| Formula | Case | Method | Remark | Initial-state In 1s core-level shift (CLS) from the mean In binding energy in the defect-free film [eV] | In 1s binding energy shift without final-state effects, relative to the same atom in the absence of the defect [eV] |
|---|---|---|---|---|---|
| amorphous mixed oxide of indium, gallium and zinc in the atomic proportions 3:1:1 | In atom (with a share of the trapped electrons; neighbours O at 2.17, 2.18 and 2.19 Å; nearest metal Zn at 3.01 Å; 1.89 Å from the defect) at an O vacancy with one H 2.7 Å away (charge -1; as H on metal; the missing O was bonded to 4 In; the metals nearest to the vacant site are In at 1.9 Å, In at 2.3 Å, In at 2.6 Å, In at 2.7 Å and In at 2.8 Å) | r2SCAN meta-GGA | not checked against measurements; a learned potential made the glass; it may ionize in a larger cell; metals trap two of the electrons, and in HSE06 such forms are almost never as stable as charge +1; without the cell's charged background, about 0.2 eV higher per unit of positive charge; with the core hole its sign may differ | 0.05 | -0.03 |
| amorphous In-Ga-O with In:Ga = 2:1 | In atom (bonded to 5 O; 3.74 Å from the defect) at an O vacancy (charge +2; the missing O was bonded to 4 In; nearest metals In at 2.2 Å, In at 2.3 Å, In at 2.3 Å, In at 2.5 Å and In at 3.6 Å) | r2SCAN meta-GGA | not checked against measurements; a learned potential made the glass; without the cell's charged background, about 0.2 eV higher per unit of positive charge; with the core hole its sign may differ | 0.35 | 0.25 |
| amorphous mixed oxide of indium, gallium and zinc in the atomic proportions 10:1:1 | In atom (bonded to 6 O; to 5 O without the defect; 2.20 Å from the defect) at an O vacancy (charge +2; the missing O was bonded to 4 In; nearest metals In at 2.1 Å, In at 2.2 Å, In at 2.5 Å, In at 2.7 Å and In at 3.0 Å) | r2SCAN meta-GGA | not checked against measurements; a learned potential made the glass; includes a lasting rearrangement of the glass; without the cell's charged background, about 0.2 eV higher per unit of positive charge; with the core hole its sign may differ | -0.17 | -0.13 |
| amorphous In-Ga-Zn oxide (In:Ga:Zn = 3:2:1) | In atom (bonded to 6 O; 3.44 Å from the defect) at an O vacancy holding two H (charge 0; as two H on metals; the missing O was bonded to 2 In and 2 Ga; nearest metals Ga at 1.6 Å, Ga at 1.9 Å, In at 2.9 Å, In at 3.4 Å and In at 3.5 Å) | r2SCAN meta-GGA | not checked against measurements; a learned potential made the glass; includes a lasting rearrangement of the glass; with the core hole its sign may differ | -0.30 | 0.08 |
| amorphous In-Zn-O with In:Zn = 5:1 | In atom (bonded to 6 O; 3.82 Å from the defect) (the lower in shift of 2 such) at an O vacancy (charge 0; the missing O was bonded to 3 In; nearest metals In at 2.3 Å, In at 2.3 Å, In at 2.4 Å, In at 2.8 Å and In at 3.2 Å) | r2SCAN meta-GGA | not checked against measurements; a learned potential made the glass; with the core hole its sign may differ | -0.10 | -0.13 |